Computed values

formula; symmetry; system; theory; theoretical energy gap [eV]; measured
beta-GaS; P63/mmc; +0.75% uniaxial strain along [1-100]; HSE06@PBE; 2.2; unstrained GaS (P63/mmc): band gap = 2.4 eV (approximate)